{"compound": "Zr3RhCo2Ga3", "system": "thin (10-10)-oriented layer, roughly 12 angstroms thick, using the ordered phase's crystallographic axes", "method": "HSE06", "DOS near EF (about ±0.2 eV) [states/eV per atom]": 0.538}
{"compound": "Au2Sn3", "space_group": "R-3c", "system": "(10-11)-oriented surface, d_slab = 11.7 Å", "method": "HSE06", "DOS near EF (about ±0.2 eV) [states/eV per atom]": 0.397}
{"compound": "Ti3In", "space_group": "I4/mmm", "system": "(100)-oriented surface, d_slab = 8.0 Å", "method": "vdW-DF3-opt2", "DOS near EF (about ±0.2 eV) [states/eV per atom]": 1.285}
{"compound": "LaRu2GeP", "space_group": "I4mm", "system": "(100)-oriented surface, d_slab = 8.3 Å", "method": "SG4", "DOS near EF (about ±0.2 eV) [states/eV per atom]": 0.570}
{"compound": "Ba3Ag2Sn2", "system": "thin (001)-oriented layer, film thickness ~8 Å, plane indexed on the ordered lattice, Pb replacing the outermost Sn atoms", "method": "rev-vdW-DF2", "DOS near EF (about ±0.2 eV) [states/eV per atom]": 1.001}
{"compound": "InSnBi", "space_group": "I4mm", "method": "HSE06", "DOS near EF (about ±0.2 eV) [states/eV per atom]": 0.460, "⟨vF⟩ [10⁵ m/s]": 11.68}
{"compound": "Ta2VC2", "space_group": "R-3m", "system": "(11-20)-oriented surface, d_slab = 4.6 Å", "method": "HISS+SOC", "DOS near EF (about ±0.2 eV) [states/eV per atom]": 0.465}
{"compound": "PuIn", "space_group": "P4/mmm", "method": "r²SCAN+SOC", "DOS near EF (about ±0.2 eV) [states/eV per atom]": 1.561, "largest atomic spin magnetic moment [μB]": 5.411, "maximum magnitude of the site-projected orbital moment [μB]": 1.655}
{"compound": "Fe5Rh", "system": "thin (100)-oriented layer, ca. 13 Å thick", "method": "HSE06", "DOS near EF (about ±0.2 eV) [states/eV per atom]": 0.314, "spin polarization around the Fermi energy [%]": -31.44, "largest atomic spin magnetic moment [μB]": 3.361}
{"compound": "CoPt2Ni4", "system": "thin (100)-oriented layer, film thickness ~8 Å, plane indexed on the ordered lattice, Pd replacing the outermost Pt atoms", "method": "PBEsol", "DOS near EF (about ±0.2 eV) [states/eV per atom]": 1.540, "spin polarization around the Fermi energy [%]": -74.60, "largest atomic spin magnetic moment [μB]": 1.938}
{"compound": "Pd2PtSn2", "space_group": "Cmc2_1", "system": "(100)-oriented surface, d_slab = 4.3 Å", "method": "LDA", "DOS near EF (about ±0.2 eV) [states/eV per atom]": 0.664}
{"compound": "MgAu2AgAl2", "space_group": "P-3m1", "system": "(10-10)-oriented surface, d_slab = 11.6 Å", "method": "BLYP", "DOS near EF (about ±0.2 eV) [states/eV per atom]": 0.300}
{"compound": "Ca2Pd2Ag", "space_group": "Immm", "system": "(100)-oriented surface, d_slab = 6.7 Å", "method": "HSE12s+SOC", "DOS near EF (about ±0.2 eV) [states/eV per atom]": 0.412}
{"compound": "Hf5C4N", "space_group": "C2/m", "system": "(100)-oriented surface, d_slab = 14.1 Å", "method": "r²SCAN", "DOS near EF (about ±0.2 eV) [states/eV per atom]": 0.307}
{"compound": "La4Y4Sc", "space_group": "I4/mmm", "system": "(001)-oriented surface, d_slab = 7.6 Å", "method": "PBEsol", "DOS near EF (about ±0.2 eV) [states/eV per atom]": 1.927}
{"compound": "HoNi2B2C", "space_group": "I4/mmm", "method": "r²SCAN", "DOS near EF (about ±0.2 eV) [states/eV per atom]": 1.104, "spin polarization around the Fermi energy [%]": -64.83, "largest atomic spin magnetic moment [μB]": 3.698}